First-principles data

* polar orthorhombic (Pca21) ZrO2 with Y on 6.25% of the cation sites, Ga on 6.25% of the cation sites and compensating vacancies on 3.12% of the O sites, stress-free, one quasi-random Zr28Y2Ga2O62 cell: r²SCAN+rVV10 unit-cell volume per cation site 34.00 Å³, mean anion polar displacement (fluorite reference) 0.225 Å